r²SCAN+rVV10 run on (0001)-oriented beta-Si3N4 with surface concentrations of 6.0 NH2/nm2 and 6.0 NH/nm2, reaction N-Ta(NH2)2(NMe2)2* + NH3 → N-Ta(NH2)3(NMe2)* + HNMe2 (co-reactant's ligand exchange; following N-H* + Ta(NMe2)5 → N-Ta(NMe2)4* + HNMe2 and then N-Ta(NMe2)4* + NH3 → N-Ta(NH2)(NMe2)3* + HNMe2 and then N-Ta(NH2)(NMe2)3* + NH3 → N-Ta(NH2)2(NMe2)2* + HNMe2; the grafted Ta is bonded to one NH of the surface), 1.50 nm² cell (remark: this method missed its lab check on barriers) finished: forward barrier from the adsorbed state = 0.84 eV, E_TS relative to the separated reactants = 0.39 eV, backward activation energy from the adsorbed product complex = 0.28 eV
r²SCAN+rVV10 run on α-cristobalite SiO2(101) slab terminated by 4.9 single Si–OH groups per nm² of surface, etch step (*O)SnF3 + H2O(g) → *OH + SnF3(OH)(g) (H2O breaking the last Sn-O back bond; once the site has reacted with 2 HF; Sn in place of the reacting Si atom; the site also has a dative bond to *OH), 1.63 nm² cell (remark: not checked against measurements; a better way to the gas may need less; other bonds change too) finished: E_des of the gaseous product = 1.81 eV
r2SCAN run on monoclinic ZrO2(010) between TiN(001) electrodes with 5.5 more O per nm², O atom (bonded to 1 Ti at 1.92 Å and 2 Zr at 2.02 to 2.27 Å; 2.8 Å from the defect's centre; 2.1 Å into the monoclinic ZrO2(010) from the electrode's outer plane) at C on N's site (in the electrode's outer plane) in a stack (remark: one small model of the interface) finished: ground-state Bader charge of O = -1.23 e, electron gain on the core-hole atom in bands within about 1 eV of the Fermi level = 0.00
PBEsol ΔSCF on r²SCAN+rVV10 geometries run on pristine anatase TiO2(101), C atom (bonded to H, 2 C and Mg; one of 2 alike) of intact adsorbed MgCp2, coverage 0.86 per nm² (remark: its lab check passed, but had no case like this; partly dissociated, with a bond stretched by over 18%) finished: C 1s binding energy (referenced to the vacuum level of the adsorbate-free surface, calibrated to one measured line) = 288.90 eV
rev-vdW-DF2 run on atomic Cl adsorbed on Co/Si-terminated CoSi(100) precovered with 1.9 (Cp) per nm², 1.56 nm² cell (remark: this method missed its lab check on clean surfaces; the clean surface's cell may differ in width) finished: shift in adsorption energy vs. the clean surface (positive if weaker) = -0.07 eV
r2SCAN run on Cu GB diffusion in fcc Ir (along the Σ3(111)[1-10] STGB) (remark: this method missed its lab check) finished: Q = E_f + E_m along [1-10] (E_f = 0 if no defect must form) = 3.45 eV, Q = E_f + E_m along [11-2] (E_f = 0 if no defect must form) = 3.45 eV, activation energy difference relative to bulk diffusion, along the easiest direction = -0.57 eV, Q_gb,min − Q_bulk + E_seg = -0.79 eV
LAK on r²SCAN geometries run on In-Ga-Zn oxide (amorphous, 2:1:3 metal atomic ratio), Ga atom (neighbours O at 1.81, 1.83, 1.88 and 1.98 Å; nearest metal In at 2.99 Å; 2.44 Å from the defect) at interstitial H (charge +1; as a hydroxyl; nearest metals Ga at 2.4 Å, Zn at 2.6 Å, Zn at 2.7 Å, In at 2.7 Å and Ga at 3.0 Å) (remark: such values missed their lab check; a learned potential made the glass) finished: ⁷¹Ga quadrupole coupling constant (C_Q) = 26.5 MHz, EFG asymmetry parameter η = 0.51
rev-vdW-DF2 run on CH3N(CH2)CH2 on η2-CuAl(001), Al/Cu termination, axes chosen so that b < c < a finished: smallest bond length between C of the adsorbate and Al of the surface = 2.05 Å, smallest bond length between N of the adsorbate and Al of the surface = 2.06 Å, r_max(C–N), adsorbate-internal bonds = 1.52 Å
r2SCAN run on chlorine solute at the Σ9 (221)[1-10] coincidence-site-lattice symmetric tilt boundary in bcc tungsten, one solute atom per 0.90 nm² (remark: only its sign was checked against measurements) finished: Rice-Wang strengthening energy per solute atom (positive = strengthening, negative = embrittling), solute left at its as-cleaved site = -3.76 eV, work of separation with solute minus that without, per area (solute not moved to another surface site after cleavage) = -0.67 J m⁻²
rev-vdW-DF2 run on solid Fe(C7H7O2)(C5H5) (C7H7O2 has SMILES COC([O-])=C1C=CC=C1), molecular crystal, space group P21/c, 8 formula units per primitive cell finished: average length of the Fe–C bonds = 2.035 Å, closest approach of oxygen and hydrogen atoms in different molecules = 2.17 Å, closest approach of carbon and hydrogen atoms in different molecules = 2.66 Å, minimum intermolecular H–H distance = 2.18 Å
a mean-field microkinetic model on r²SCAN+rVV10//rev-vdW-DF2 (worse than guessing on published processes) run on thermal ALD of TiSi2 on Si/Ti-terminated C54-TiSi2(131) (axes a < b < c) from Ti(N(CH3)2)2Cl2, then SiH2Cl2, doses: 10 Pa for 2 s then 100 Pa for 10 s, with 5 s purges (remark: this model missed its lab check; growth from the precursor alone may be false; the model has no sink for the precursor's carbon, so any that stays limits growth; some by-products' volatility is assumed; saturation is unsure, as dense layers rebuild the surface; no growth of TiSi2, with solid C favoured; that may be false, as this functional puts deposition too far uphill; not yet steady) finished: net Si GPC at 400 °C = 0.038 atoms/nm², net Ti GPC at 400 °C = 0.019 atoms/nm²
LDA run on Ti-site co-substituted BaTiO3 perovskite (1 Ga + 1 Ta, 8-f.u. cell), lowest arrangement found, stress-free, space group Cm, pseudocubic axes a ≤ b ≤ c, single domain at 0 K and fixed strain (remark: the same calculation in r2SCAN+rVV10 missed its lab check; the cell is polar, so this may be a frozen ferroelectric's response) finished: lowest principal static dielectric constant = 53.3, middle principal value of the diagonalised static permittivity tensor = 95.5, largest eigenvalue of the static dielectric tensor = 102
PBEsol (partly with r²SCAN force constants) + T-matrix and Boltzmann transport run on bixbyite In2O3, Gd_In, C2-symmetric In site, neutral, 1e20 defects/cm³ (remark: the same calculation in r2SCAN missed its lab check) finished: average phonon-defect relaxation rate 1/τ at 0.5 THz, force-constant change only = 0.0045 ns⁻¹, average phonon-defect relaxation rate 1/τ at 1 THz, force-constant change only = 0.072 ns⁻¹, average phonon-defect relaxation rate 1/τ at 1.5 THz, force-constant change only = 0.40 ns⁻¹, average phonon-defect relaxation rate 1/τ at 2 THz, force-constant change only = 1.8 ns⁻¹, average phonon-defect relaxation rate 1/τ at 3 THz, force-constant change only = 11 ns⁻¹, average phonon-defect relaxation rate 1/τ at 4 THz, force-constant change only = 8.1 ns⁻¹
PBEsol on r²SCAN geometries run on ZrN [Fm-3m], diffusion of interstitial Pd (remark: not checked against measurements) finished: barrier to long-range 3D migration = 0.67 eV, transition-state solution energy of Pd, highest saddle, vs. elemental bulk Pd = 9.04 eV, energy of the true interstitial relative to the lowest-energy configuration, in which it occupies a host site = 0.56 eV, migration barrier for purely interstitial diffusion, without occupying a host lattice site = 0.14 eV
r2SCAN run on amorphous In-Zn oxide (In:Zn = 1:5), O atom (bonded to 1 In and 3 Zn; 2.86 Å from the defect) at an O vacancy holding two H (charge +2; as one H on metal and a hydroxyl; the missing O was bonded to 2 In and 2 Zn; nearest metals Zn at 1.8 Å, In at 2.4 Å, In at 2.4 Å, Zn at 2.8 Å and Zn at 3.6 Å) (remark: such values missed their lab check; a learned potential made the glass) finished: C_Q(¹⁷O) = -3.06 MHz, EFG asymmetry parameter η = 0.36
harmonic transition-state theory on rev-vdW-DF2 run on RuF5* + Al* → RuF4* + AlF* on Al-terminated RuAl(100) with an Al precoverage of 14.9 per nm², 1.07 nm² cell (remark: this method missed its lab check on clean surfaces' barriers; the surface itself rearranges; it may split as it lands; the layer is metastable; the barrier may be too low, as DFT didn't follow the whole path; may be too fast, as any rise to the separated fragments isn't counted; further bonds break past the saddle) finished: log10 of the forward rate constant in s⁻¹ at 200 °C, per site at unit coverages = 9.5, log10 of the forward rate constant in s⁻¹ at 300 °C, per site at unit coverages = 10.2, log10 of the forward rate constant in s⁻¹ at 400 °C, per site at unit coverages = 10.7
HSE06 run on ordered Hf0.5Zr0.5O2 [Pc], N_O–Y_Hf pair, polar orthorhombic phase, Hf and Zr in alternate (001) planes, charge +3, spin 1/2, on the O site with 2 Hf and 1 Zr at a mean 2.11 Å, about C1 symmetry, nucleus: Zr with 6 O at 1.99 to 2.24 Å and 1 N at 2.26 Å, 2.26 Å from the atom with the most spin finished: f-orbital spin population in the atom's PAW sphere = 0.002 electrons
ωB97X-D3(BJ) run on the transition state of the gas-phase oxidative addition Mo(CH2CHCHCH2)2 + NH3 → MoH(CH2CHCHCH2)2(NH2), singlet path finished: imag. freq. (abs. value) = 1283 1/cm, sum of Hirshfeld charges on the atoms of the first reactant = 0.03 e
r²SCAN+rVV10 run on AlN(10-10) slab, otherwise clean, reaction NH3(g) + C2H5* → NH2* + C2H6(g) (exchange with a surface group; the molecule's H atom bonds to the surface group's C atom, and the rest of the molecule stays on the surface) at a surface Al atom, a neighbouring N bears H, 1.23 nm² cell (remark: charges from the smooth valence density) finished: Bader charge on the reacting Al atom in the transition state = 2.39 e, Bader charge on the reacting C atom in the transition state = -0.38 e, Bader charge on the reacting N atom in the transition state = -1.57 e, Bader charge on the reacting H atom in the transition state = 0.24 e
DD-PBE0 on HSE06 geometries run on sapphire (Al2O3), Se_O, charge +1, spin 1/2, about C2 symmetry, nucleus: Al with 6 O at 1.85 to 2.04 Å, 4.74 Å from the atom with the most spin, mean of 2 alike (remark: this charge is never the stable one; the isotropic part lacks core polarization) finished: isotropic component of the aluminum-27 hyperfine interaction = 4.49 MHz, axial part b of the aluminum-27 hyperfine interaction (A∥ = A_iso + 2b) = 1.14 MHz
HSE06 on r²SCAN+rVV10 geometries run on substitutional In on the Zn site at the 180° domain wall lying in the (21-30) plane of wurtzite ZnO, an IDB* with a kink every 2½ cells, whose step moves those kinks, charge +1, one defect per 89 Å² of wall (remark: not checked against measurements) finished: energy barrier for moving the defect-free domain wall over the same wall area = 0.486 eV
r²SCAN+rVV10 run on hydroxylated (0001) surface of wurtzite ZnO with 5.6 bridging OH groups per nm², surface O atom (bonded to H and Zn; accepting an H bond from O; 0.6 Å above the adsorbate-free surface's top heavy atom) beside the adsorbed product of the step OH* + H2O2 → OOH* + H2O, coverage 0.92 per nm² (remark: the slab has an unscreened polarization field; the product may have lower forms) finished: interatomic distance between bonded O and H atoms = 0.96 Å, interatomic distance between bonded O and Zn atoms = 1.93 Å, H···A distance as acceptor A in O–H···A = 1.49 Å
r²SCAN molecular dynamics run on hydroxylated monoclinic HfO2(-111), with 2.3 terminal OH and 2.3 bridging OH per nm², one impact of a neutral 25 eV Ar atom, incident along the normal, aimed at a point 0.1 Å from the highest Hf atom, on a line that passes 1.78 Å from O 0.7 Å below the top and 0.10 Å from Hf 1.7 Å below the top, slab at 0 K, at the moment of the greatest force on the projectile (remark: one trajectory, not a mean) finished: force on the incident particle = 73.5 eV/Å, distance between the projectile and the nearest Hf atom = 1.57 Å, depth of the projectile relative to the highest host atom (positive below, negative above) = 0.20 Å
r²SCAN+rVV10 run on Si(100)-(2×1), with one H on each dimer atom, reaction Si-H* + GaMe3 → Si-Me* + GaHMe2 (ligand's swap with surface hydrogen), 1.18 nm² cell finished: change in outward electric dipole moment per cell on forming the activated complex from the unreacted surface = 0.17 e Å, Hirshfeld charge at the TS geometry of the Si atom taking part in the reaction = 0.13 e, Hirshfeld charge at the TS geometry of the H atom taking part in the reaction = -0.09 e, Hirshfeld charge at the TS geometry of the Ga atom taking part in the reaction = 0.35 e, Hirshfeld charge at the TS geometry of the C atom taking part in the reaction = -0.20 e, difference in surface-normal dipole per cell, reacted surface without any gaseous product minus the step's starting surface (positive towards the vacuum) = 0.11 e Å